compound  space group  case  functional  remark  result
MgO  Fm-3m  Li on Mg's site next to interstitial H, charge 0, atom: Mg with 1 H at 1.99 Å and 6 O at 1.99 to 2.24 Å, 2.0 Å from the defect  PBEsol ΔSCF on r2SCAN geometries  such values missed their lab check, which had only other elements; the frozen core may make Mg's shifts 10 to 20% too large  core-level Mg 2p binding-energy shift (relative to the perfect crystal) 0.23 eV
β-N4Si3  No. 176  substitutional magnesium on the silicon site paired with substitutional titanium on the silicon site (MgSi–TiSi), charge -2, atom: Mg with 4 N at 1.94 to 1.95 Å, part of the defect  PBEsol ΔSCF on r2SCAN geometries  such values missed their lab check, which had only other elements; the frozen core may make Mg's shifts 10 to 20% too large  core-level Mg 2p binding-energy shift (relative to Mg on Si's site at charge -2) 0.15 eV
beta-Ga2O3  -  substitutional aluminum on the gallium site paired with substitutional magnesium on the gallium site (AlGa–MgGa), charge -1, on the Ga site with 6 O at 1.94 to 2.08 Å, atom: Mg with 6 O at 1.98 to 2.15 Å, part of the defect  PBEsol ΔSCF on r2SCAN geometries  such values missed their lab check, which had only other elements; the frozen core may make Mg's shifts 10 to 20% too large  core-level Mg 2p binding-energy shift (relative to Mg on Ga's site at charge -1) 0.05 eV
rhombohedral perovskite AlLaO3  -  substitutional calcium on the lanthanum site paired with substitutional magnesium on the aluminum site (CaLa–MgAl), charge 0, atom: Mg with 6 O at 1.96 to 2.14 Å, part of the defect  r2SCAN ΔSCF  such values missed their lab check, which had only other elements; the frozen core may make Mg's shifts 10 to 20% too large  core-level Mg 2p binding-energy shift (relative to Mg on Al's site at charge -1) 0.43 eV; initial-state part of the Mg 2p shift (relative to Mg on Al's site at charge -1) 0.41 eV; final-state (screening) part of the Mg 2p shift (relative to Mg on Al's site at charge -1) 0.02 eV